Computed values

We ran r2SCAN on orthorhombic MgPd₅Al₆ in Cmmm and found that its states at the Fermi level per eV per atom of its element (Pd 4d) is 0.15 and its states at the Fermi level per eV per atom of its element (Al 3p) is 0.27.

We ran r2SCAN on orthorhombic Y₃RhZn₂ in Cmmm and found that its permittivity at 633 nm (ε1) is -2.6 and its permittivity at 633 nm (ε2) is 11.

When monoclinic Rb₂PuSnSe₄ in P2/m is calculated with r2SCAN+rVV10, the hole mass (along a) is 0.97 m_e, the hole mass (along b) is 1.9 m_e and the hole mass (normal to the ab plane) is 30 m_e.

When cubic YIrGa₃ in Pm-3m is calculated with r2SCAN, the interband ε2 (3 eV) is 15 and the interband ε2 (5 eV) is 11.

We ran r2SCAN on orthorhombic Na₄TaN₃ in Ibca and found that its mean Bader charge (Na) is 0.81 e, its mean Bader charge (Ta) is 2.34 e and its mean Bader charge (N) is -1.86 e.

We ran r2SCAN on cubic PaIr₃ in Pm-3m and found that its absorption of a small sphere in water (400 to 700 nm) is 10 μm²/μm³ and its absorption of a small sphere in water (700 to 1350 nm) is 4.8 μm²/μm³.

We ran r2SCAN on Sc5ZrGa6 in Cmmm and found that its resistivity times mean free path along worst axis is 23.4 ×10⁻¹⁶ Ω m².

We ran r2SCAN on trigonal Na₂GePoO₆ in P-31c and found that its hole mass (in the ab plane) is 14 m_e and its hole mass (along c) is 34 m_e.